First-principles data

Within r2SCAN+rVV10, the reaction Al* + 3 F* + 2 HI(g) → AlFI2(g) + 2 HF(g) at the added Al atom (originally bonded to 5 F) on α-AlF$_{3}$ (01$\bar{1}$2) surface with one additional AlF$_{3}$ unit on it (1.92 nm² cell) (remark: this method missed its lab check on which materials etch) is found to have a ΔE$_{overall}$ per atom removed of 4.15 eV.

The etch reaction 1/2 Al2O3(s) + 3 HCl(g) + 2 NH3(g) → AlCl3(NH3)2(g) + 1.5 H2O(g) of Al$_{2}$O$_{3}$ (bulk) (R-3c) was studied in r2SCAN+rVV10, where its ΔE$_{overall}$ per atom removed equals -1.17 eV.